Simulation summary

CMgTi2 in R-3m, No. 166
functional: DFT (PBEsol)
formation energy per atom: -0.5 eV per atom

C5W3Zr3 in Cm, No. 8
functional: DFT (PBEsol)
formation energy per atom: -0.5 eV per atom

Ag4CoFeSc6 in Amm2, No. 38
functional: optB86b-vdW
remark: doubtful: it includes the strain energy of another functional's geometry
formation energy per atom: -0.3 eV per atom

Cl6MnTlV in P312, No. 149
functional: SevenNet-0 (machine-learned potential)
formation energy per atom: -1.2 eV per atom

GaLa2Pd4Pt2 in C2/m, No. 12
functional: MACE-MPA-0 (machine-learned potential)
formation energy per atom: -0.9 eV per atom

Rh12Sb3V in Im-3m, No. 229
functional: PET-OMAD-S (machine-learned potential)
formation energy per atom: -0.3 eV per atom

RhTa in P2/m, No. 10
functional: PET-MAD-S 1.6 (machine-learned potential)
formation energy per atom: -0.5 eV per atom

Sr2Ir3Rh in R-3m
functional: DFT (PBEsol)
formation energy per atom: -0.2 eV per atom